Calculated properties

Si substituting for Ti at the Σ3 (112)[1-10] symmetric tilt grain boundary in rock-salt TiN, solute coverage of one atom per 0.88 nm² by RPBE (remark: not checked against measurements) => solute binding energy at the most stable site relative to a substitutional site in bulk TiN, negative if bound -0.88 eV